First-principles data

Q: What does hybrid DFT (HSE06) give for N substituting for C in Sc3CP (Cmcm) (1 in 6) (remark: doubtful: it includes the strain energy of another functional's geometry)?
A: The substitution energy is -2.30 eV.

Q: What does BLYP give for Pt substituting for Au (14-fold site) in CaNi4Au8 (C2/m) (1 in 16) (remark: doubtful: it includes the strain energy of another functional's geometry)?
A: The substitution energy is 0.03 eV.

Task: estimate the DFT (r2SCAN) result for Cr substituting for Ca in CaTi2O4 (Cmcm) (1 in 6) (remark: doubtful: the cells may be in different spin or electronic states, so their differences needn't come from the stated change).
Answer: substitution energy 3.50 eV

Q: What does DFT (LDA) give for a Pb atom occupying a Si lattice site (site 8 of 10) in SnGeSi10 (Pmm2, orthorhombic) (substitution level 1/20) (remark: doubtful: it includes the strain energy of another functional's geometry)?
A: The substitution energy is 0.92 eV.

Task: estimate the hybrid DFT (HSE06) result for an Au atom occupying a Cu lattice site (site 2 of 2) in Cu3Zn (I4/mmm, tetragonal) (substitution level 1/24).
Answer: substitution energy -0.22 eV

Task: estimate the DFT (LDA) result for a Pb atom occupying a Ga lattice site in Zr2InGa2 (P4/mbm, tetragonal) (substitution level 1/12) (remark: doubtful: it includes the strain energy of another functional's geometry).
Answer: substitution energy 2.00 eV

Task: estimate the DFT (r2SCAN) result for B substituting for Al in NiAs-type AlP (P63/mmc) (1 in 18).
Answer: substitution energy 2.30 eV

Task: estimate the DFT-PBEsol result for a Zn atom occupying a Cd lattice site in CdSe (cadmium selenide) (Fm-3m, cubic) (substitution level 1/16).
Answer: substitution energy 0.16 eV

Task: estimate the hybrid DFT (HSE06) result for a K atom occupying a Na lattice site (site 4 of 4) in Na4MgGe2Se6 (C2, monoclinic) (substitution level 1/8) (remark: doubtful: it includes the strain energy of another functional's geometry).
Answer: substitution energy 0.03 eV

Q: What does DFT (r2SCAN) give for Ni substituting for Pt in CoPtGe4 (R-3m) (1 in 4)?
A: The substitution energy is 0.59 eV.

Q: What does OFR2 give for a Ti atom occupying a Zr lattice site (next to 4 Mg and 8 Zr) in ordered Mg0.5Zn0.5Zr2 (P4/mmm, tetragonal) (substitution level 1/16) (remark: doubtful: it includes the strain energy of another functional's geometry)?
A: The substitution energy is 0.25 eV.

Q: What does rev-vdW-DF2 give for Sb substituting for Te (site 1 of 2) in Cu2HgSiSTe3 (Cm) (1 in 12) (remark: doubtful: it includes the strain energy of another functional's geometry)?
A: The substitution energy is 0.63 eV.

Task: estimate the SevenNet-l3i5 (machine-learned potential) result for a Li atom occupying a Cd lattice site in Cd2GeAs4 (Pnma, orthorhombic) (substitution level 1/8).
Answer: substitution energy -0.74 eV

Q: What does LAK give for a Bi atom occupying a S lattice site (site 1 of 2) in ordered PbS0.4Se0.2Te0.4 (C2, monoclinic) (substitution level 1/6) (remark: doubtful: it includes the strain energy of another functional's geometry)?
A: The substitution energy is 2.58 eV.

Task: estimate the MACE-MPA-0 (machine-learned potential) result for a Ge atom occupying a W lattice site in ω-tungsten diboride (substitution level 1/16).
Answer: substitution energy 3.94 eV

Task: estimate the MACE-MPA-0 (machine-learned potential) result for a vanadium atom occupying a Nb lattice site in NbRhCu4 (F-43m, cubic) (substitution level 1/4).
Answer: substitution energy 0.85 eV

Q: What does PET-OMAD-S (machine-learned potential) give for a Hg atom occupying an In lattice site (next to 1 As and 5 Sb) in In7As3Sb4 (C2/m, monoclinic) (substitution level 1/21)?
A: The substitution energy is 0.27 eV.

Q: What does SevenNet-0 (machine-learned potential) give for Be substituting for Ge in Hf3Ge2 (P4/mbm) (1 in 12)?
A: The substitution energy is 1.35 eV.

Q: What does DFT-PBEsol give for a Mo atom occupying a Cu lattice site in chalcopyrite copper aluminum disulfide (substitution level 1/8)?
A: The substitution energy is 3.64 eV.

Task: estimate the PET-OMat-S (machine-learned potential) result for a Sb atom occupying a Ge lattice site in cubic lutetium pyrogermanate (substitution level 1/8).
Answer: substitution energy 1.36 eV

Q: What does r2SCAN+D3(BJ) give for a Sb atom occupying a Sn lattice site (site 2 of 3) in HfSn3S8 (Pm, monoclinic) (substitution level 1/6)?
A: The substitution energy is 0.78 eV.

Q: What does MACE-MPA-0 (machine-learned potential) give for an As atom occupying a Ti lattice site in Cr3Si-type Ti3Pt (substitution level 1/24)?
A: The substitution energy is -0.11 eV.

Task: estimate the DFT-PBEsol result for Cd substituting for Mg in MgAu5Ag2 (C2/m) (1 in 4).
Answer: substitution energy 1.14 eV

Task: estimate the DFT-PBEsol result for Nb substituting for Ti (7-fold site) in Ti5Se4 (I4/m) (1 in 15).
Answer: substitution energy 0.57 eV